[Ni(HO2)(H2O2)(O2)(H2O)3]⁰(aq), octahedral, quartet, ligand bound by 2 O and 1 OH, protonated at O ×2 and coordinated O; ligand, in any protonation state: peroxide | ωB97M-V/SMD//B3LYP-D4 with no outer waters (remark: a ligand is largely a radical, so the oxidation state is only formal) | Ni partial atomic charge (IAO) 1.35 e | total IAO charge on coordinated H2O2 -0.05 e | total IAO charge on coordinated O2 -0.77 e | total IAO charge on coordinated HO2 -0.69 e | mean q_IAO per H₂O ligand 0.05 e | highest IAO charge on any H atom 0.437 e